First-principles data

With MEAM (force field), we obtain for the (100) surface of MoPt (Pmma) (9.0 Å film) a surface energy per unit area of 2.29 J m-2. Calculations on the (110) surface of cubic MnPtSb (F-43m, no. 216) (thickness t = 8.8 Å) with PET-OMat-S (machine-learned potential) yield a surface energy per unit area of 0.98 J m-2. Calculations on the (110) surface of half-Heusler ScAuSn (F-43m, no. 216) (thickness t = 4.6 Å) with LDA (remark: doubtful: it includes the strain energy of another functional's geometry) yield a surface energy per unit area of 1.50 J m-2. Calculations on the (110) surface of Ti (Fm-3m) (4.3 Å film) with SevenNet-l3i5 (machine-learned potential) yield a surface energy per unit area of 1.32 J m-2. When Ti (phase not stated) is measured, the mean surface energy is 1.69 J/m² (at melting point). Calculations on the (110) surface of B2 PdIn (thickness t = 11.5 Å) with PBEsol yield a surface energy per unit area of 0.96 J m-2. With PBEsol, we obtain for the (110) surface of cubic MoC (F-43m, no. 216) (thickness t = 6.6 Å) a surface energy per unit area of 1.86 J m-2. Calculations on the (10-10) surface of hexagonal close-packed Pd (thickness t = 9.4 Å) with PBE (remark: doubtful: it includes the strain energy of another functional's geometry) yield a surface energy per unit area of 1.36 J m-2. As measured, Pd (fcc, Fm-3m) has a mean surface energy of 2.1 J/m². With PET-OMat-S (machine-learned potential), we obtain for the (11-20) surface of trigonal TiW₃Al₂C₂ (P3m1, no. 156) (thickness t = 4.5 Å) a surface energy per unit area of 2.50 J m-2. Calculations on the (010) surface of orthorhombic Li₄AlTaO₆ (Amm2, no. 38) (thickness t = 15.5 Å) with SevenNet-0 (machine-learned potential) yield a surface energy per unit area of 0.47 J m-2. Calculations on the (110) surface of tetragonal NbP (I4₁md, no. 109) (thickness t = 7.1 Å) with r²SCAN (remark: doubtful: it includes the strain energy of another functional's geometry) yield a surface energy per unit area of 2.28 J m-2. With PBE, we obtain for the (0001) surface of trigonal Te (P3121) (7.9 Å film) a surface energy per unit area of 0.56 J m-2. With PBE, we obtain for the (110) surface of tetragonal SiS₂ (thickness t = 11.7 Å) (remark: doubtful: it includes the strain energy of another functional's geometry) a surface energy per unit area of 0.59 J m-2. Calculations on the (11-20) surface of trigonal PtCuAl₃ (P3m1, no. 156) (thickness t = 8.5 Å) with PBE yield a surface energy per unit area of 1.17 J m-2. Calculations on the (100) surface of orthorhombic PtNiSi₂ (Pmn2₁, no. 31) (thickness t = 7.0 Å) with PET-OMat-S (machine-learned potential) yield a surface energy per unit area of 1.50 J m-2. Calculations on the (100) surface of orthorhombic TiNiGe₂ (Pmn2₁, no. 31) (thickness t = 7.7 Å) with PBEsol yield a surface energy per unit area of 1.31 J m-2. Calculations on the (110) surface of Ni3In2Bi2 (C2/m) (4.0 Å film) with PBEsol (remark: doubtful: it includes the strain energy of another functional's geometry) yield a surface energy per unit area of 1.04 J m-2. Calculations on the (11-20) surface of MgZn3S3Se (R3m) (5.9 Å film) with PET-OMAD-S (machine-learned potential) yield a surface energy per unit area of 0.49 J m-2. With PET-MAD-S 1.6 (machine-learned potential), we obtain for the (010) surface of Pd2Pt4Ge3 (Amm2) (11.6 Å film) a surface energy per unit area of 1.36 J m-2. Calculations on the (100) surface of InAl2P2As (Imm2) (6.0 Å film) with PET-OMat-S (machine-learned potential) yield a surface energy per unit area of 0.73 J m-2. Calculations on the (110) surface of Li3Sb (Fm-3m) (6.9 Å film) with PBE (remark: doubtful: it includes the strain energy of another functional's geometry) yield a surface energy per unit area of 0.58 J m-2. Calculations on the (10-10) surface of trigonal In₃AsSb₂ (P-3m1, no. 164) (thickness t = 10.6 Å) with PBEsol yield a surface energy per unit area of 0.57 J m-2. Calculations on the (10-10) surface of NiAs-type ZrTe (thickness t = 9.6 Å) with PBEsol yield a surface energy per unit area of 0.98 J m-2. With PET-OMat-S (machine-learned potential), we obtain for the (001) surface of tetragonal TaNb₂C₃ (I4/mmm, no. 139) (thickness t = 6.7 Å) a surface energy per unit area of 1.24 J m-2. With PBE, we obtain for the (110) surface of Heusler TiFe₂Sn (thickness t = 6.3 Å) (remark: doubtful) a surface energy per unit area of 1.98 J m-2.